DFT results

formula; space group; case; theory; remark; result
β-cristobalite SiO2; I-42d; +4.5% shear, axes [100] and [001]; GGA-PBEsol; doubtful: two programs disagree under PBEsol; hole mass (harmonic mean over directions) 2.893 m_e
Ba2BiBr; R-3m; -; PET-OMAD-S (machine-learned potential); -; "elastic constant C44 16.99 GPa; Poisson's ratio (Hill average) 0.248; longitudinal speed of sound in a polycrystal 2.650 km/s; transverse speed of sound in a polycrystal 1.535 km/s; elastic Debye temperature 146.3 K"
Pb2Cd3SnTe6; P3m1; -; MS-PBEl; -; formation energy -0.30 eV per atom
VFePdNi; P2/m; -; PBEsol+SOC; -; "density of states within about 0.2 eV of the Fermi level 0.970 states/eV per atom; largest spin moment on one atom 2.435 μB; largest orbital moment on one atom, in size 0.048 μB"
Sr3Ge2O7; I4/mmm; -; HSE; -; volume 12.1 Å³ per atom
Ba2Au4Sn2SeS5Te2; P1; on the lattice of Ba2Ag4Sn2SeS5Te2; vdW-DF; -; hole mass (harmonic mean over directions) 0.905 m_e
spinel Ni2GeO4; -; under an applied pressure of 5 GPa; GGA-PBEsol; -; "onset of strong absorption (10 per μm) 1.194 eV; reflectance at 589 nm 18.95 %; refractive index at 589 nm 2.278; extinction coefficient at 589 nm 0.705; refractive index at 193 nm 1.448; extinction coefficient at 193 nm 1.156"
rock-salt SnSe; -; ε_biax = +1.5% in the (111) plane; AM05; -; "energy relative to the unstrained cell 3.007 meV/atom; mean in-plane stress, positive in tension 1.158 GPa"
Pt2CuAl; P4/mmm; -; TM; -; volume 13.6 Å³ per atom
Y2Hf3ScRh6; I4mm; -; PET-OMat-S (machine-learned potential); -; "shear modulus (Hill average) 45.81 GPa; Young's modulus (Hill average) 123.6 GPa; elastic constant C11 203.1 GPa; elastic constant C12 104.2 GPa; elastic constant C13 104.5 GPa; elastic constant C33 199.1 GPa"
ordered In0.2Al0.8As0.8Sb0.2; I-4m2; lattice parameters set to GaAl4As4Sb values; r²SCAN; -; elastic Debye temperature 338.9 K
HfZr2Ru4Ge4; Immm; -; r²SCAN; -; formation energy -0.61 eV per atom
SnGe12C3; Pm; -; PET-OMat-S (machine-learned potential); -; elastic Debye temperature 333.8 K
GeBr4; C2/c; under an applied pressure of 8 GPa; PBEsol+D3; -; hole mass (harmonic mean over directions) 0.517 m_e
Ti4NiAg; P4/mmm; -; GGA-PBEsol; -; volume 15.4 Å³ per atom
Pd2Sn; P6_3/mmc; -; AM05; -; volume 16.4 Å³ per atom
Y2SeO6; I-42m; -; GW (G0W0@r2SCAN); -; calculated smallest direct gap 6.697 eV
CuZr; Pm-3m; -; PET-OMat-S (machine-learned potential); -; formation energy -0.12 eV per atom
KScTe2; P63/mmc; -; GGA-PBEsol; doubtful; static dielectric constant 16.7
ordered Ba0.5Sr0.25Ca0.25Te; P2/m; -; N12; -; volume 38.1 Å³ per atom
Hf2PtS2Se4; Cm; +2% uniaxial deformation along [001], cell otherwise fixed; HSE06+D3(BJ); -; calculated band gap 1.56 eV
ordered RbMg0.5Hg0.5F3; Fm-3m; -; TASK; -; calculated band gap 4.72 eV
stannite CuMn2InSe4; -; uniaxial strain ∥ [110]: -1%; r2SCAN+rVV10; -; electron effective mass 0.23 electron masses
HfAgGe2; P4/nmm; -; AM05; -; formation energy -0.36 eV per atom